With HSE06, we obtain for Pb<sub>2</sub>Sn<sub>2</sub>Se<sub>2</sub>TeS in P4/mmm, no. 123 (superlattice period 1 + 1) (remark: doubtful: the k-points may have missed a band edge, or a crossing of bands) a theoretical band gap of 0.29 eV.
With PBE, we obtain for zirconium oxide (Zr<sub>3</sub>O) in P6<sub>3</sub>22, no. 182 (remark: doubtful: it includes the strain energy of another functional's geometry) a formation energy of -1.38 eV per atom.
With LDA, we obtain for ZrTiCl2F2 in P-6m2 (1 + 1 superlattice) a theoretical band gap of 0.00 eV.
Calculations on Mg<sub>2</sub>Zn<sub>2</sub>S<sub>2</sub>SeTe in Pm, no. 6 (superlattice period 1 + 1) with PBE yield a mean electron effective mass of 0.18 electron masses.
Calculations on a 2D form of GeSSe with PBEsol+D3(BJ) (remark: doubtful) yield an electron affinity of 5.93 eV.
With LDA, we obtain for ZrSnSSe<sub>3</sub> in P3m1, no. 156 (superlattice period 1 + 1) a volume of 23.7 Å³ per atom.
Calculations on niobium antimonide (Nb<sub>3</sub>Sb) in Pm-3n, no. 223 with rSCAN yield a density of states within about 0.4 eV of the Fermi level of 0.555 states/eV per atom.
Calculations on zinc cadmium mercury sulfide (ZnCdHg<sub>2</sub>S<sub>4</sub>) in P3m1, no. 156 (superlattice period 2 + 2) with PBEsol yield a formation energy of -0.45 eV per atom.